DFT results

With r²SCAN, we obtain for BiNb5O4 (P4/mmm) a ΔH_f of -1.60 eV atom⁻¹.
Calculations on PbSnPoTe (R3m, No. 160) with r2SCAN+rVV10 yield a ΔH_f of -0.30 eV atom⁻¹.
Calculations on Pb5Ti6SnO18 (P4mm, No. 99) with HSE yield a ΔH_f of -2.37 eV atom⁻¹.
With r²SCAN, we obtain for ScFePt2 (P4/mmm, No. 123) a ΔH_f of -0.85 eV atom⁻¹.
Calculations on Zn3Ga3N5 (P2/m) with HSE yield a ΔH_f of -0.22 eV atom⁻¹.
With r2SCAN+rVV10, we obtain for CsGeH3 (P21/m, No. 11) a ΔH_f of -0.22 eV atom⁻¹.
With r²SCAN, we obtain for NaCl-type thulium monosulfide a ΔH_f of -2.20 eV atom⁻¹.
With HSE, we obtain for Mg11CdO12 (P-3m1, No. 164) a ΔH_f of -2.63 eV atom⁻¹.